Au12AgZn3 (P4/mmm), neutral Au vacancy (site 2 of 5), 32-atom cell / OFR2 / density of states within about 0.4 eV of the Fermi level: 0.289 states/eV per atom